First-principles data

BaNi$_3$Zn$_2$ (space group P6/mmm), Ne$_{i}^{0}$, 36-atom supercell by MS-PBEl -> DOS within ~0.4 eV of E$_F$ 0.487 states/eV per atom
Mo$_2$SeTe$_3$, V$_{Te}^{0}$ (site 2 of 3) in a sheet, 36-atom supercell by LDA -> DOS within ~0.4 eV of E$_F$ 0.277 states/eV per atom
Mg3YPd4 (space group P4/mmm), neutral Y vacancy, 32-atom cell by r2SCAN -> DOS within ~0.4 eV of E$_F$ 0.361 states/eV per atom
LaCuO$_3$ (space group R-3c), Ra$_{La}$, 25% Ra substitution by r2SCAN+SOC -> DOS within ~0.4 eV of E$_F$ 0.284 states/eV per atom